* orthorhombic PdSe2 (Pbca), Hf substituting for Pd, 1 in 8: MS1 (remark: doubtful: it includes the strain energy of another functional's geometry) substitution energy -1.4 eV
* platinum gallium silicide (Pt2GaSi) (P21/m), (001) face, 6.2 Å film: DFT (LDA) vacuum work function 4.2 eV
* Ag2HgSnS3Se (Cm), substitutional P on the S site (P_S) (site 1 of 2), 1 in 12: SevenNet-0 (machine-learned potential) substitution energy 0.9 eV
* Cu2HgSiS4 (I-42m): DFT-r2SCAN mean atomic volume 19 Å³/atom
* Mo-Ru compound Mo3Ru5 (P-6m2), (11-20) face, 6.8 Å film: BEEF-vdW density of states within about 0.2 eV of the Fermi energy 1.216 states/eV per atom
* calcium copper oxide (Ca2CuO3) (Immm), (100) face, 8.1 Å film: DFT (LDA) vacuum work function 3.4 eV
* La3N2S (P-3m1), (11-20) face, 7.6 Å film: SevenNet-0 (machine-learned potential) surface formation energy 0.6 J m⁻²
* WTi2Si2C5 (R3m): DFT-r2SCAN density of states within about 0.4 eV of the Fermi energy 0.265 states/eV per atom
* Cs2Rb3CuSb2 (R3m): revM06 calculated band gap E_g 2.5 eV
* La-Ag compound La5Ag3 (P4/mmm), (110) face, 8.0 Å film: HSEsol vacuum work function 2.9 eV
* fcc Cu, substitutional Co (Co_Cu), 3.7% Co: DFT-r2SCAN lattice parameter along the a axis 3.583 Å, mean dopant-site bond length (CN = 12) 2.534 Å, volumetric strain based on volume per atom 0.246 %
* nickel palladium boride (NiPd7B4) (Cm): optB88-vdW (remark: doubtful: it includes the strain energy of another functional's geometry) ΔE_f -0.2 eV per atom
* nickel indium nitride (Ni6In2N) (P4/mmm): r²SCAN+rVV10 density of states within about 0.4 eV of the Fermi energy 0.709 states/eV per atom
* Al (R-3m), (0001) surface, 14.0 Å film: DFT-PBEsol (remark: doubtful) density of states within about 0.2 eV of the Fermi energy 0.433 states/eV per atom
* Sr-Ca-Pt-Pd compound Sr2CaPt8Pd (C2/m): DFT-PBEsol density of states within about 0.4 eV of the Fermi energy 0.609 states/eV per atom
* lead tin telluride (PbSn4Te5) (C2/m), neutral missing Sn atom (v_Sn) (site 1 of 2), 30-atom cell: OFR2 calculated maximum gap around the Fermi energy 0.483 eV, calculated E_gap (HOMO-LUMO) 0.000 eV
* V-Zn-Ga compound VZn3Ga3 (R-3m): DFT-r2SCAN mean atomic volume 16 Å³/atom
* ordered Mg0.25Cd0.75S0.5Te0.5 (Cm), (010) face, 10.9 Å film: DFT-HSE06 ionization potential 6.1 eV
* HfSb2 (I4/mcm): DFT-PBEsol density of states within about 0.4 eV of the Fermi energy 0.316 states/eV per atom
* Ga4Al2N5P (Cm), neutral missing N atom (v_N) (site 4 of 5), 36-atom cell: DFT (LDA) calculated E_gap (HOMO-LUMO) 0.000 eV
* Ba3ScTi2O9 (P-3m1): DFT (LDA) (remark: doubtful) mean atomic volume 13 Å³/atom
* PbCd3Se2Te2 (Amm2), (010) face, 5.0 Å film: PET-OMat-S (machine-learned potential) surface formation energy 0.3 J m⁻²
* zirconium tin platinum sulfide (ZrSnPtS6) (P3m1), substitutional Sb on the S site (Sb_S) (site 2 of 6), 1 in 24: r²SCAN+D3(BJ) (remark: doubtful) net spin magnetisation per cell 0.375 Bohr magnetons, largest local spin magnetic moment μ_spin 0.137 Bohr magnetons
* ordered Hf0.6Ti0.4N (I4/mmm), neutral interstitial H atom (H_i), 50-atom cell, from the pure elements: MS-PBEl (remark: doubtful: it includes the strain energy of another functional's geometry) formation enthalpy 1.9 eV
* Bi3Te2S (P-3m1), Ta substituting for Bi (next to 3 Bi), 1 in 18: rVV10 (remark: doubtful) net spin magnetisation per cell 0.410 Bohr magnetons, largest local spin magnetic moment μ_spin 0.144 Bohr magnetons
* V-Rh-Ga compound VRh2Ga (I4/mmm): DFT-PBEsol C12 208.2 GPa, C13 199.0 GPa, C33 330.2 GPa, C44 89.60 GPa, largest local spin magnetic moment μ_spin 0.213 Bohr magnetons, polycrystalline Poisson's ratio ν (Hill average) 0.345
* ordered In0.5Al0.25Ga0.25S0.75Se0.25, two-dimensional (2D) nanosheet: DFT-r2SCAN ΔE_f -0.8 eV per atom
* InGeTe3 (P21/m), (010) face, 10.6 Å film: DFT-PBEsol density of states within about 0.2 eV of the Fermi energy 0.409 states/eV per atom
* ordered TaWS1.5Se2.5 (P3m1), neutral missing W atom (v_W) (site 2 of 2), 48-atom cell: r²SCAN+SOC density of states within about 0.4 eV of the Fermi energy 0.453 states/eV per atom
* TiFeCoSn (F-43m), (110) surface, 4.2 Å film: r²SCAN+rVV10 (remark: doubtful) calculated band gap E_g 0.0 eV
* ruthenium platinum palladium silicide (Ru3PtPd2Si3) (Pm), substitutional Zn on the Pt site (Zn_Pt), 1 in 4: DFT-PBEsol substitution energy 1.0 eV
* Zr-W-Mo compound ZrW4Mo5 (P4/mmm), (110) face, 6.7 Å film: vdW-DF3-opt2 (remark: doubtful) density of states within about 0.2 eV of the Fermi energy 1.053 states/eV per atom